First-principles data

DFT-r2SCAN predicts that Ta3Ti2Ca4TlO16 in P21/c has a formation energy of -3.2 eV/atom.
DFT-r2SCAN gives WVNa5S8 in P-4 a formation energy of -1.1 eV/atom.
DFT-r2SCAN predicts that ordered LiSr1.5Ca0.5YMg5N6 in C2/m has a formation energy of -1.0 eV/atom.
DFT-r2SCAN predicts that NbSn3OF11 in P1 has a formation energy of -2.8 eV/atom.
DFT-r2SCAN predicts that CaThGe2 in Cmcm has a formation energy of -0.8 eV/atom.
DFT-r2SCAN gives SnCuLa3S7 in P63 a formation energy of -1.8 eV/atom.
DFT-PBEsol gives Zr8Ti4In4C6Bi3As in P-3m1 a formation energy of -0.7 eV/atom.
DFT-r2SCAN predicts that GaTiO3F in P42/m has a formation energy of -2.9 eV/atom.
DFT-HSE06 gives Si2PS4 in I-4 a formation energy of -0.6 eV/atom.
DFT-r2SCAN gives Tc2CaGe2 in I4/mmm a formation energy of -0.3 eV/atom.
r2SCAN+rVV10 predicts that Li3SbO6H6Cl2 in R-3m has a formation energy of -1.5 eV/atom.
DFT-r2SCAN predicts that Ge2Si in Imma has a formation energy of 0.0 eV/atom.
DFT-PBEsol predicts that BaSc4Ir3Zn in P4/nmm has a formation energy of -0.7 eV/atom.
DFT-r2SCAN gives In5CuNi35Ta5Te4 in Amm2 a formation energy of -0.2 eV/atom.
DFT-r2SCAN predicts that Pt4Y3Ba in Pmn21 has a formation energy of -1.2 eV/atom.
DFT-r2SCAN gives Sr4NaSiS4 in C2 a formation energy of -2.0 eV/atom.